Calculated properties

Compound; Case; Method; Remark; Result
wurtzite-type ZnS with cadmium substituted on 50% of the cation sites; no applied stress, one quasirandom Zn₂₄Cd₂₄S₄₈ supercell, single-domain homogeneous reversal by way of the h-BN-type structure; DFT-LDA; not checked against measurements; "polarisation switching barrier 271.1 meV per formula unit; total energy change on polarization reversal with the dopant configuration frozen 0.2 meV per formula unit; spontaneous polarization P_s (half the switched charge along c) 60.2 μC cm⁻²"
polar orthorhombic (Pca21) HfO2 with Sc on 6.25% of the cation sites and compensating vacancies on 1.56% of the O sites; (111) film at 0% biaxial strain, one quasi-random Hf30Sc2O63 cell, uniform polarization reversal through the tetragonal structure; HSE06 on r²SCAN+rVV10 geometries; not checked against measurements; polarisation switching barrier 63.7 meV per formula unit
polar orthorhombic (Pca21) Hf₀.₇₅Zr₀.₂₅O₂ with Ca on 3.12% of the cation sites and compensating vacancies on 1.56% of the O sites; stress-free, single Hf₂₃Zr₈CaO₆₃ special quasirandom structure, collective polarization reversal through the nonpolar tetragonal intermediate; DFT-LDA; not checked against measurements; "polarisation switching barrier 51.0 meV per formula unit; total energy change on polarization reversal with the dopant configuration frozen 15.4 meV per formula unit; spontaneous polarization P_s (half the switched charge along c) 52.0 μC cm⁻²"
polar orthorhombic (Pca21) ZrO₂ with Er on 6.25% of the cation sites and compensating vacancies on 1.56% of the O sites; (111) film with ε_xx = ε_yy = -2% in the film plane, one Zr₃₀Er₂O₆₃ SQS supercell, homogeneous reversal, former spacer layers carrying the polarization afterwards and former polar layers acting as spacers; HSE06 on r²SCAN+rVV10 geometries; not checked against measurements; polarisation switching barrier 29.8 meV per formula unit
wurtzite Zn0.67Mg0.33O with Se on 2.08% of the anion sites; stress-free, one quasi-random Zn32Mg16O47Se cell, uniform polarization reversal through the layered hexagonal structure; HSE06 on r²SCAN+rVV10 geometries; not checked against measurements; polarisation switching barrier 86.9 meV per formula unit
polar orthorhombic (Pca21) Hf₀.₅Zr₀.₅O₂ with Ca on 6.25% of the cation sites and compensating vacancies on 3.12% of the O sites; (001) film with ε_xx = ε_yy = +2% in the film plane, one Hf₁₅Zr₁₅Ca₂O₆₂ SQS supercell, homogeneous reversal, former spacer layers carrying the polarization afterwards and former polar layers acting as spacers; r²SCAN+rVV10; not checked against measurements; "polarisation switching barrier 33.0 meV per formula unit; total energy change on polarization reversal with the dopant configuration frozen 29.4 meV per formula unit; spontaneous polarization P_s (half the switched charge along c) 38.5 μC cm⁻²"
wurtzite-type GaN with magnesium substituted on 8.33% and zirconium on 8.33% of the cation sites; (0001) epitaxial film, biaxial strain of +2%, alloy modelled by one Ga₄₀Mg₄Zr₄N₄₈ SQS, spatially uniform P reversal passing through hexagonal BN-like layers; HSE06 on r²SCAN+rVV10 geometries; not checked against measurements; polarisation switching barrier 346.0 meV per formula unit
wurtzite-type ZnO with cadmium substituted on 25% of the cation sites; (0001) epitaxial film, biaxial strain of -3%, alloy modelled by one Zn₃₆Cd₁₂O₄₈ SQS, spatially uniform P reversal passing through hexagonal BN-like layers; r²SCAN+rVV10; not checked against measurements; "polarisation switching barrier 351.0 meV per formula unit; total energy change on polarization reversal with the dopant configuration frozen 1.0 meV per formula unit; spontaneous polarization P_s (half the switched charge along c) 93.2 μC cm⁻²"
HfO₂:(Al,W) in the polar Pca2₁ phase, on 6.25% and 3.12% of cation sites respectively; stress-free cell, one SQS of composition Hf₂₉Al₂WO₆₄, uniform +P to -P reversal, polar ↔ spacer layers; DFT-LDA; not checked against measurements; "polarisation switching barrier 89.2 meV per formula unit; total energy change on polarization reversal with the dopant configuration frozen 10.3 meV per formula unit; spontaneous polarization P_s (half the switched charge along c) 52.3 μC cm⁻²"
ZrO₂:(Al,H) in the polar Pca2₁ phase, 6.25% cation-site Al and 3.12% anion-site H; stress-free, single Zr₃₀Al₂O₆₂H₂ special quasirandom structure, collective polarization reversal through the nonpolar tetragonal intermediate; DFT (PBEsol); not checked against measurements; "polarisation switching barrier 44.5 meV per formula unit; total energy change on polarization reversal with the dopant configuration frozen 32.8 meV per formula unit; spontaneous polarization P_s (half the switched charge along c) 49.3 μC cm⁻²"
wurtzite AlN with zirconium substituted on 6.25% of cation sites and a compensating cation-vacancy concentration of 2.08% of cation sites; (0001) epitaxial film, biaxial strain of +1%, alloy modelled by one Al₄₄Zr₃N₄₈ SQS, spatially uniform P reversal passing through hexagonal BN-like layers; r²SCAN+rVV10; not checked against measurements; "polarisation switching barrier 263.7 meV per formula unit; total energy change on polarization reversal with the dopant configuration frozen 0.1 meV per formula unit; spontaneous polarization P_s (half the switched charge along c) 120.5 μC cm⁻²"
polar orthorhombic (Pca21) HfO₂ with Er on 6.25% of the cation sites and compensating vacancies on 1.56% of the O sites; (111) layer under equibiaxial strain of 0%, one Hf₃₀Er₂O₆₃ special quasi-random cell, domain-wall-free polarization reversal through the tetragonal phase; DFT-LDA; not checked against measurements; "polarisation switching barrier 60.8 meV per formula unit; total energy change on polarization reversal with the dopant configuration frozen 14.2 meV per formula unit; spontaneous polarization P_s (half the switched charge along c) 52.0 μC cm⁻²"
polar orthorhombic (Pca21) Hf₀.₅Zr₀.₅O₂ with Zn on 3.12% of the cation sites and compensating vacancies on 1.56% of the O sites; (111) thin film, -2% epitaxial strain, one Zr₁₆Hf₁₅ZnO₆₃ SQS supercell, lowest unconstrained path found for ferroelectric switching of 32 f.u.; r²SCAN+rVV10; not checked against measurements; polarisation switching barrier 27.2 meV per formula unit
polar orthorhombic (Pca21) HfO₂ with La on 12.5% of the cation sites and compensating vacancies on 3.12% of the O sites; (001) thin film, +2% epitaxial strain, one Hf₂₈La₄O₆₂ SQS supercell, lowest unconstrained path found for ferroelectric switching of 32 f.u.; r²SCAN+rVV10; "not checked against measurements; the polar phase is strongly distorted"; polarisation switching barrier 93.4 meV per formula unit
polar orthorhombic (Pca21) Hf0.5Zr0.5O2 with Ce on 12.5% of the cation sites; (111) film at +2% biaxial strain, one quasi-random Hf14Zr14Ce4O64 cell, uniform polarization reversal through the tetragonal structure; r²SCAN+rVV10; not checked against measurements; "polarisation switching barrier 29.8 meV per formula unit; total energy change on polarization reversal with the dopant configuration frozen -4.6 meV per formula unit; spontaneous polarization P_s (half the switched charge along c) 42.7 μC cm⁻²; OOP spontaneous polarization 24.3 μC cm⁻²"
wurtzite Zn0.67Mg0.33O with Na on 8.33% of the cation sites and compensating vacancies on 4.17% of the O sites; stress-free, one quasi-random Zn28Mg16Na4O46 cell, uniform polarization reversal through the layered hexagonal structure; HSE06 on r²SCAN+rVV10 geometries; not checked against measurements; polarisation switching barrier 62.2 meV per formula unit
wurtzite-type AlN containing 2.08 at.% substitutional phosphorus on an anion basis; zero stress, Al₄₈PN₄₇ supercell, homogeneous polarization switching via the layered hexagonal phase; r2SCAN meta-GGA; not checked against measurements; "polarisation switching barrier 254.4 meV per formula unit; total energy change on polarization reversal with the dopant configuration frozen 0.0 meV per formula unit; spontaneous polarization P_s (half the switched charge along c) 133.3 μC cm⁻²"
polar orthorhombic (Pca21) HfO2 with Ti on 6.25% of the cation sites; (111) film at -2% biaxial strain, one quasi-random Hf30Ti2O64 cell, lowest unconstrained path found for polarization reversal in 32 formula units; HSE06 on r²SCAN+rVV10 geometries; not checked against measurements; polarisation switching barrier 29.1 meV per formula unit
wurtzite-type AlN with strontium substituted on 8.33% and zirconium on 8.33% of the cation sites; no applied stress, one quasirandom Al₄₀Sr₄Zr₄N₄₈ supercell, single-domain homogeneous reversal by way of the h-BN-type structure; r2SCAN meta-GGA; not checked against measurements; "polarisation switching barrier 271.1 meV per formula unit; total energy change on polarization reversal with the dopant configuration frozen 25.0 meV per formula unit; spontaneous polarization P_s (half the switched charge along c) 122.9 μC cm⁻²"
HfO₂:(Y,Nb) in the polar Pca2₁ phase, on 6.25% and 6.25% of cation sites respectively; (001) layer under equibiaxial strain of -2%, one Hf₂₈Y₂Nb₂O₆₄ special quasi-random cell, domain-wall-free polarization reversal through the tetragonal phase; HSE06 on r²SCAN+rVV10 geometries; not checked against measurements; polarisation switching barrier 61.5 meV per formula unit
wurtzite Zn0.67Mg0.33O with Ga on 4.17% of the cation sites and compensating vacancies on 2.08% of the cation sites; stress-free, one quasi-random Zn29Mg16Ga2O48 cell, uniform polarization reversal through the layered hexagonal structure; r2SCAN meta-GGA; not checked against measurements; "polarisation switching barrier 46.4 meV per formula unit; total energy change on polarization reversal with the dopant configuration frozen -1.6 meV per formula unit"
Hf₀.₅Zr₀.₅O₂:(Sr,Ta) in the polar Pca2₁ phase, on 6.25% and 12.5% of cation sites respectively; stress-free cell, one SQS of composition Hf₁₃Zr₁₃Ta₄Sr₂O₆₄, uniform +P to -P reversal, polar ↔ spacer layers; r²SCAN+rVV10; "not checked against measurements; another path to the same state is lower"; polarisation switching barrier 61.2 meV per formula unit
Hf₀.₅Zr₀.₅O₂:(Y,H) in the polar Pca2₁ phase, 6.25% cation-site Y and 3.12% anion-site H; stress-free, single Hf₁₅Zr₁₅Y₂O₆₂H₂ special quasirandom structure, collective polarization reversal through the nonpolar tetragonal intermediate; HSE06 on r²SCAN+rVV10 geometries; not checked against measurements; polarisation switching barrier 55.2 meV per formula unit
polar orthorhombic (Pca21) HfO₂ with Pr on 6.25% of the cation sites and compensating vacancies on 1.56% of the O sites; stress-free, single Hf₃₀Pr₂O₆₃ special quasirandom structure, collective polarization reversal through the nonpolar tetragonal intermediate; DFT-LDA; "not checked against measurements; the tetragonal structure is distorted"; "polarisation switching barrier 52.0 meV per formula unit; total energy change on polarization reversal with the dopant configuration frozen 35.8 meV per formula unit; spontaneous polarization P_s (half the switched charge along c) 50.8 μC cm⁻²"
polar orthorhombic (Pca21) HfO₂ with La on 6.25% of the cation sites and compensating vacancies on 1.56% of the O sites, with the dopants filling adjacent cation planes in turn, normal to the polar phase's b axis; Hf₃₀La₂O₆₃ cell at zero stress, most favorable ferroelectric switching path found without constraints in 32 formula units; r2SCAN meta-GGA; not checked against measurements; polarisation switching barrier 49.6 meV per formula unit
wurtzite GaN with Ca on 16.7% of the cation sites and Ti on 16.7% of the cation sites; (0001) film at 0% biaxial strain, one quasi-random Ga32Ca8Ti8N48 cell, uniform polarization reversal through the layered hexagonal structure; DFT (PBEsol); not checked against measurements; "polarisation switching barrier 354.8 meV per formula unit; total energy change on polarization reversal with the dopant configuration frozen 0.3 meV per formula unit; spontaneous polarization P_s (half the switched charge along c) 120.4 μC cm⁻²"
wurtzite-type ZnO with beryllium substituted on 25% of the cation sites; (0001) thin film, -3% epitaxial strain, one Zn₃₆Be₁₂O₄₈ SQS supercell, lowest unconstrained path found for ferroelectric switching of 48 f.u.; r²SCAN+rVV10; not checked against measurements; polarisation switching barrier 51.7 meV per formula unit
HfO₂:(Mg,Mo) in the polar Pca2₁ phase, on 6.25% and 6.25% of cation sites respectively; stress-free, single Hf₂₈Mg₂Mo₂O₆₄ special quasirandom structure, collective polarization reversal through the nonpolar tetragonal intermediate; r²SCAN+rVV10; "not checked against measurements; the tetragonal structure is distorted"; "polarisation switching barrier 53.4 meV per formula unit; total energy change on polarization reversal with the dopant configuration frozen -2.1 meV per formula unit; spontaneous polarization P_s (half the switched charge along c) 54.0 μC cm⁻²"
HfO₂:(Y,Ta) in the polar Pca2₁ phase, on 6.25% and 6.25% of cation sites respectively; (001) film, 0% biaxial strain, Hf₂₈Y₂Ta₂O₆₄ SQS cell, homogeneous polarization switching via Pbcm with O crossing the cation planes; HSE06 on r²SCAN+rVV10 geometries; not checked against measurements; polarisation switching barrier 192.6 meV per formula unit
wurtzite-type AlN with indium substituted on 8.33% and lutetium on 8.33% of the cation sites; no applied stress, one quasirandom Al₄₀In₄Lu₄N₄₈ supercell, single-domain homogeneous reversal by way of the h-BN-type structure; DFT-LDA; not checked against measurements; "polarisation switching barrier 216.2 meV per formula unit; total energy change on polarization reversal with the dopant configuration frozen 4.4 meV per formula unit; spontaneous polarization P_s (half the switched charge along c) 127.9 μC cm⁻²"
wurtzite GaN with Mg on 8.33% of the cation sites and Hf on 8.33% of the cation sites; (0001) film at 0% biaxial strain, one quasi-random Ga40Mg4Hf4N48 cell, uniform polarization reversal through the layered hexagonal structure; DFT (PBEsol); not checked against measurements; "polarisation switching barrier 417.7 meV per formula unit; total energy change on polarization reversal with the dopant configuration frozen 3.2 meV per formula unit; spontaneous polarization P_s (half the switched charge along c) 126.4 μC cm⁻²"
polar orthorhombic (Pca21) Hf₀.₅Zr₀.₅O₂ with Sr on 3.12% of the cation sites and compensating vacancies on 1.56% of the O sites; (111) film, +1% biaxial strain, Zr₁₆Hf₁₅SrO₆₃ SQS cell, homogeneous polarization switching via Pbcm with O crossing the cation planes; HSE06 on r²SCAN+rVV10 geometries; not checked against measurements; polarisation switching barrier 176.9 meV per formula unit